When BiS$_3$Y (space group P2$_1$/m) is calculated with r2SCAN+rVV10, the electron effective mass is 0.70 m_e.

When F$_6$K$_2$RbSb (space group R3) is calculated with r²SCAN, the electron effective mass is 1.60 m_e.

We ran r²SCAN on TaNb2O7F (space group Cmmm) and found that its electron effective mass is 0.66 m_e.

When Br$_2$FTl (space group C2/m) is calculated with r2SCAN+rVV10, the electron effective mass is 0.54 m_e.

When Cl$_6$FFeNa$_4$ (space group F-43m) is calculated with r2SCAN+U+rVV10, the electron effective mass is 50.00 m_e.

We ran r2SCAN+rVV10 on Rb3Ba2NpTe6 (space group C2/m) and found that its electron effective mass is 1.80 m_e.

When ordered Sr$_{0.5}$Ca$_{0.5}$H$_2$ (space group Pnma) is calculated with r²SCAN, the electron effective mass is 0.71 m_e.

We ran r2SCAN+rVV10 on C$_{10}$H$_5$Ag$_2$N$_3$O$_4$ (space group Cc) and found that its electron effective mass is 2.80 m_e.

We ran r2SCAN+rVV10 on HfLi$_2$Rb$_2$Te$_4$ (space group C222) and found that its electron effective mass is 1.10 m_e.

We ran r2SCAN+rVV10 on AlBiS$_3$ (space group Ama2) and found that its electron effective mass is 0.52 m_e.

When AsMnO$_6$V (space group P-31c) is calculated with r2SCAN+U, the electron effective mass is 1.10 m_e.

When OSeSrZn (space group Pnma) is calculated with r²SCAN, the electron effective mass is 0.25 m_e.